DFT results

formula; method; spacing [Å]
orthorhombic perovskite-structured YAlO3 (100) covered by Sn (100); r2SCAN+rVV10; 2.27
HfO2 (110) (polar orthorhombic hafnia type) covered by La (111); r2SCAN+rVV10; 2.17